Crystal & Space group & Case & Theory & Remark & Surface energy [J/m²] \\
\hline
FeCo$_{4}$Al(310) surface & C2/m, #12 & - & r2SCAN meta-GGA & - & 2.32 \\
YZrRe$_{3}$Os(11$\bar{2}$0) surface & P$\bar{6}$m2, #187 & - & r2SCAN meta-GGA & - & 2.59 \\
La2Ir3Al9 & Cmcm & (110) surface & r2SCAN meta-GGA & - & 1.65 \\
NaMgAl6Te10 & P1 & (01-1) surface & r2SCAN+rVV10 & - & 0.32 \\
Ni$_{5}$BeGe$_{3}$(10$\bar{1}$2) surface & P6$_{3}$/mcm, #193 & no spin & r2SCAN meta-GGA & - & 1.22 \\
VWO$_{5}$(001) surface & C2/m, #12 & - & r2SCAN+U+rVV10 & - & 0.47 \\
Hg4Ti2Te3S & P-3m1 & (0001) surface & r2SCAN meta-GGA & - & 0.04 \\
Cu5Au4Si & Cmmm & (151) surface & r2SCAN meta-GGA & - & 1.15 \\
PbSn$_{2}$GeTe$_{4}$(11$\bar{2}$0) surface & R3m, #160 & - & r2SCAN+rVV10 & - & 0.43 \\
Nd2Mn2O7 & Fd-3m & (331) surface & r2SCAN meta-GGA & may be polar & 1.17 \\
Sr$_{3}$Cl$_{2}$F$_{4}$(010) surface & Amm2, #38 & - & r2SCAN+rVV10 & - & 0.57 \\
HoScOs4 & P63mc & (10-11) surface & r2SCAN meta-GGA & - & 2.48 \\